Simulation summary

BAs in P63/mmc, +3% biaxial strain in the (0001) plane; rev-vdW-DF2; lattice strain perpendicular to the (0001) planes -0.070 %
GeO6Ti2Zn in R3, rhombohedral, -3% (0001) biaxial strain; r2SCAN; lattice strain perpendicular to the (0001) planes 5.816 %